DFT results

## InGaZnO4 (space group R3m) with 4% Si substitution on the In sublattice (4.9×10²⁰ cm⁻³), crystal with separate Ga and Zn layers, neutral dopants in a periodic supercell, undoped r2SCAN lattice parameters, without SOC
TASK on r2SCAN geometries results
remark: not checked against measurements
number of conduction electrons per impurity atom: 1

## Ia-3 In2O3 with 9.5×10²⁰ Hf atoms/cm³ occupying 3.12% of the In positions, neutral impurity under periodic boundary conditions, site surrounded by 6 O, site-symmetry group 2, cell held at the undoped r2SCAN lattice, without spin-orbit coupling
HSE06 on r2SCAN geometries results
remark: not checked against measurements; another form is close in energy, and other methods may prefer it
number of conduction electrons per impurity atom: 1

## Fd-3m Ge with [Sb_Ge] = 1.4×10²¹ cm⁻³ (3.12% of lattice sites), periodically doped with neutral impurities, r2SCAN cell parameters from before doping, excluding SOC, CB edge read at the L point
DFT-r2SCAN results
remark: not checked against measurements
number of conduction electrons per impurity atom: 1

## 3C-SiC crystal (F-43m) with 3.0×10²¹ nitrogen atoms per cubic centimeter incorporated on 6.25% of its carbon sites, periodic dopants in the neutral charge state, lattice vectors of the r2SCAN-relaxed undoped host, spin-orbit effects omitted
HSE06 on r2SCAN geometries results
remark: not checked against measurements
number of conduction electrons per impurity atom: 1
computed bandgap of the undoped material: 2.223 eV